crystal & symmetry & functional & remark & energy relative to the composition-weighted average of CaAl2B2O7 and CaGa2B2O7 in their R-3c forms [meV per atom] \\
\hline
Ca2Al3GaB4O14 & R3 & SCAN & doubtful: it includes the strain energy of another functional's geometry & -0.263 \\
rhombohedral CaAlGaB2O7 & R3c & HSE06 & doubtful: it includes the strain energy of another functional's geometry & -1.013 \\